{"formula": "clean ruthenium (10-10) surface", "case": "reaction MoCl5 → MoCl4* + Cl* at a full inhibitor layer of (dimethylamino)trimethylsilane (bound by SiMe3(NMe2) → SiC5H14N* + ½ H2; 2.2 per nm²), less one molecule per cell,, 0.92 nm² of surface per supercell", "xc": "optB88-vdW//r2SCAN+rVV10", "remark": "not checked against measurements; its electronic state is in doubt; r2SCAN+rVV10's magnetism here may be an artefact", "transition-state energy (relative to the separated reactants) [eV]": -5.36, "activation barrier (from the adsorbed state) [eV]": 0.46, "shift of the transition-state energy by the inhibitor (inhibited less uninhibited surface, each at its best site) [eV]": 1.22, "reaction energy (from the separated reactants to the adsorbed products) [eV]": -5.96}
{"formula": "(0001) surface of wurtzite CoO bearing 5.7 bridging OH groups per square nanometre, representing cobalt native oxide", "case": "reaction Hf(NO3)4 → Hf(NO3)3* + NO3*, 1.40 nm² supercell, gas pressure 10 Pa", "xc": "transition-state theory on HSE06-D3(BJ)//r2SCAN+rVV10", "remark": "r2SCAN+rVV10 missed its lab check on sticking probabilities; a lower path may exist", "log10 of the reverse rate constant in s⁻¹ (250 °C)": -1.5}
{"formula": "bare a-HfO2", "case": "bis(ethylcyclopentadienyl)ruthenium adsorbed, 1.19 nm² supercell, gas pressure 10 Pa", "xc": "transition-state theory on r2SCAN+rVV10", "remark": "crowded by its periodic images; one patch of a glass that a learned potential made", "log10 of the equilibrium fractional coverage by the intact molecule, ignoring reactions (250 °C)": -0.3}
{"formula": "clean copper (111) surface", "case": "reaction MoO2(acac)2 → MoO(acac)2* + O* (MoO2(acac)2 = bis(acetylacetonato)dioxomolybdenum), 1.48 nm² supercell, gas pressure 10 Pa", "xc": "transition-state theory on optB88-vdW//r2SCAN+rVV10", "remark": "r2SCAN+rVV10 missed its lab check on sticking probabilities; the path was followed in a higher electronic state; with estimated vibrations", "log10 of the rate constant of the reaction from the adsorbed state in s⁻¹ (250 °C)": -3.1}
{"formula": "clean TiN(100)", "case": "H2 adsorbed on a full inhibitor layer of octylphosphonic acid (bound by OctPO3H2 → PC8H18O3* + ½ H2; 5.0 per nm²), 1.78 nm² of surface per supercell", "xc": "r2SCAN+rVV10", "remark": "this method missed its lab check on layers' densities and losses", "molecular adsorption energy (negative if bound) [eV]": -0.24}
{"formula": "bare W(110)", "case": "reaction [C6H12BO2]* + Hf(NMe2)4 → NMe2* + [C6H12BO2]Hf(NMe2)3* (Hf(NMe2)4 = tetrakis(dimethylamido)hafnium) at a full inhibitor layer of pinacolborane (bound by HBpin → BC6H12O2* + ½ H2; 2.7 per nm²), 1.48 nm² cell", "xc": "optB88-vdW//r2SCAN+rVV10", "remark": "not checked against measurements; from a constrained structure, not a true saddle", "transition-state energy (relative to the separated reactants) [eV]": 4.01, "activation barrier (from the adsorbed state) [eV]": 4.99}
{"formula": "amorphous Al2O3 film surface with an areal OH density of 7.2/nm²", "case": "reaction O-H* + MoO2Cl2 → O-MoO2Cl* + HCl at a full inhibitor layer of (dimethylamino)dimethyl(octyl)silane (bound by SiMe2(nOct)(NMe2) + H* → SiC10H23* + C2H7N; 2.7 per nm²), 1.11 nm² supercell, gas pressure 10 Pa", "xc": "transition-state theory on rev-vdW-DF2//r2SCAN+rVV10", "remark": "not checked against measurements; an unconfirmed saddle; one patch of a glass that a learned potential made; the slab has a lower form; with estimated vibrations", "Arrhenius activation energy of the reaction from the adsorbed state (400 °C) [eV]": 1.38, "log10 of the rate constant of the reaction from the adsorbed state in s⁻¹ (400 °C)": 0.4, "log10 of the reaction probability per collision (400 °C)": -12.8}
{"formula": "methylated amorphous SiO2 with 2.8 Si-CH3/nm² and 1.4 OH/nm² (model of SiOCH)", "case": "reaction C2H3O2* + HCl → AcOH + Cl* at a full inhibitor layer of acetic acid (bound by AcOH + OH* → C2H3O2* + H2O; 0.7 per nm²), 1.45 nm² of surface per supercell", "xc": "r2SCAN+rVV10", "remark": "one patch of a glass that a learned potential made; the saddle covers only part of the step; the slab may have a lower form", "H-O distance at the transition state (a bond that the reaction forms) [Å]": 0.99, "Cl-Si distance at the transition state (a bond that the reaction forms) [Å]": 2.18, "Cl-H distance at the transition state (a bond that the reaction breaks) [Å]": 2.03, "O-Si distance at the transition state (a bond that the reaction breaks) [Å]": 2.04, "lower bound on the transition state's imaginary frequency [cm-1]": 62, "zero-point correction to the transition-state energy (relative to the separated reactants) [eV]": 0.15}
{"formula": "a-WO3 with 4.1 OH/nm² (W native oxide model)", "case": "reaction Ru(chd)(CO)3 → C9H7O3Ru* + H* (by C-H scission; Ru(chd)(CO)3 = tricarbonyl(1,3-cyclohexadiene)ruthenium), 1.46 nm² of surface per supercell", "xc": "r2SCAN+rVV10", "remark": "not checked against measurements; one patch of a glass that a learned potential made; the product isn't quite the equation's", "reaction energy (from the separated reactants to the adsorbed products) [eV]": 0.44}